Computed values

We ran DFT-PBE on Na₂TeO₃ (Pma2) (+1.5% [100] uniaxial strain) and found that its hole mass (harmonic mean over directions) is 1.742 m_e.
We ran vdW-DF-cx on BiInO₂S (I4mm) (remark: doubtful: the gap is so narrow that the bands may be inverted) and found that its hole mass (harmonic mean over directions) is 0.872 m_e.
When KAgSeO₆ (P312) (P = 12 GPa) is calculated with DFT-PBE, the hole mass (harmonic mean over directions) is 2.992 m_e.
When Cd₂ZnTe₃ (Imm2) (-3% equibiaxial strain in (010)) is calculated with PW91, the hole mass (harmonic mean over directions) is 0.181 m_e.